Calculated properties

When Se_Cl in alpha-MgCl2 (R-3m) (3.12% Se-doped, under +2% (0001) epitaxial strain) is calculated with PBEsol+D3(BJ), the calculated widest gap near the Fermi level is 3.802 eV and the calculated gap between filled and empty levels is 0.538 eV. When undoped MgCl2 (R-3m) is measured, the band gap is 9.2 eV.
When Vac_Sc⁰ in rhombohedral Sc3Al2GaN6 (R3) (24-atom simulation cell, with respect to the elemental phases) is calculated with r2SCAN, the formation energy is 10.13 eV.